First-principles data

quartz (silica) (P3_221, trigonal), oxygen monovacancy complexed with a tin atom occupying a silicon lattice site, charge +2, atom: Sn with 5 O at 1.88 to 2.44 Å, part of the defect / r2SCAN meta-GGA / ground-state Bader charge of Sn: 2.49 e
single Sn atom on free-standing monolayer 1H-WSe2 with a single W vacancy, as adsorbed, bottom-side approach / r2SCAN+rVV10 / Sn Bader charge: 0.87 e / Sn magnetic moment (Hirshfeld): 0.05 μ_B / net spin moment: 2 μ_B / nearest-neighbor Sn–Se distance: 2.61 Å
tetragonal rutile tin dioxide, tantalum atom occupying a tin lattice site complexed with an aluminum atom occupying a tin lattice site, defect charge of 0 / r2SCAN meta-GGA / Bader charge on a single Sn atom at 4.7 Å from the defect centre: 2.56 e / Bader charge on a single Sn atom at 4.9 Å from the defect centre: 2.57 e
monoclinic hafnium oxide, interstitial nitrogen atom complexed with a tin atom occupying a hafnium lattice site, charge +3, atom: Sn with 6 O at 1.96 to 2.34 Å and 1 N at 2.29 Å, part of the defect / r2SCAN meta-GGA / ground-state Bader charge of Sn: 2.50 e